Simulation summary

Compound, System, Method, Remark, E_seg relative to a substitutional site in bulk Cu (negative if bound) [eV]
Au at the Cu(111)/α-quartz SiO2(0001) coincidence interface with O-terminated SiO2, "on the most loosely packed Cu site, 0.66 nm²/solute, 4:1 matched surface cells, rotated 0°, SiO2 strained by 2.8%/2.8%", r2SCAN meta-GGA, "not checked against measurements; an idealized interface, with no sites tried inside the SiO2", 1.18
fcc Cu symmetric tilt Σ5 (310)/[001] GB with Rh solute, "Cu substitutional site, 2.1 Å off the boundary plane, 1 solute/0.81 nm²", r2SCAN meta-GGA, this method missed its lab check, -0.02
Hf at the coincidence interface of Cu(111) with Ti-terminated TiN(111), "substituting on the most open Cu site, one solute atom per 0.66 nm², matched at 4:3 surface cells, rotated by 30°, TiN strained by -2.4% and -2.4%", r2SCAN meta-GGA, "not checked against measurements; an idealized interface, with no sites tried inside the TiN", -0.05
Pt at the coincidence interface of Cu(111) with Ta-terminated trigonal Ta2N(0001), "substituting on the most open Cu site, one solute atom per 0.72 nm², matched at 13:9 surface cells, rotated by 13.9°, Ta2N strained by -1.2% and -1.2%", r2SCAN meta-GGA, "not checked against measurements; an idealized interface, with no sites tried inside the Ta2N", -0.21